{"compound": "zinc on the silicon site near the interface of a-SiO₂ on a-InGaZnO₄", "system": "0.8 Å into the amorphous SiO2 from interface 2, at a site bonded to 4 O", "method": "DFT-r2SCAN", "remark": "one site in one model; a metastable level in HSE06; includes a wider rearrangement of the stack; not converged with the cell's size; the same calculation in HSE06 missed its lab check", "Fermi level above the amorphous InGaZnO₄ VBM at which charge states -1 and -2 have equal formation energy [eV]": 0.95}